DFT results

At the PET-OMat-S (machine-learned potential) level, Ag2Pt5V (I4/mmm) (remark: without LO-TO splitting) shows a maximum zone-center phonon frequency (no LO-TO splitting) of 198 1/cm.
According to PET-OMat-S (machine-learned potential), MgLuNi4 (F-43m) (remark: without LO-TO splitting) has a maximum zone-center phonon frequency (no LO-TO splitting) of 318 1/cm.
At the MACE-MPA-0 (machine-learned potential) level, AgAu2Sc3 (P4/mmm) (remark: without LO-TO splitting) shows a maximum zone-center phonon frequency (no LO-TO splitting) of 179 1/cm.
According to vdW-DF-cx, Co2Ni8Rh (C2/m) has a magnetic moment per atom of 0.84 μB per atom.
According to DFT (PBEsol), CdHg3MgSe5 (C222) has a formation energy per atom of -0.49 eV per atom.
At the DFT (PBEsol) level, Rb2ZnSnTe4 (I-42m) shows an effective mass of electrons of 0.30 m0.
At the Stillinger-Weber (force field) level, Cd3S6Se2Zn5 (P3m1) (remark: without LO-TO splitting) shows a maximum zone-center phonon frequency (no LO-TO splitting) of 451 1/cm.
At the r2SCAN meta-GGA level, V2O5 (Pbam) (remark: doubtful) shows a reciprocal of the direction-averaged inverse hole effective mass of 2.315 m0.